With HISS, we obtain for interstitial molecular O2 in low-density amorphous InGaZnO4 (ρ = 5.53 g/cm³) (at a site beside a void where it rests at charge 0 as a triplet O2 molecule, with O bonded to no metal, and O bonded to no metal) (remark: a learned potential made the glass; not checked against measurements, and a related check on crystals missed; one site in one model; includes a lasting rearrangement of the glass) a charge-state transition level (0/−) under the CBM of 0.91 eV and a charge-state transition level (−/2−) under the CBM of 0.92 eV.